Calculated properties

Formula  Symmetry  Functional  Volume [Å³/atom]
ordered Ga0.5Al0.5BP2  Amm2, orthorhombic  HSE06  15.7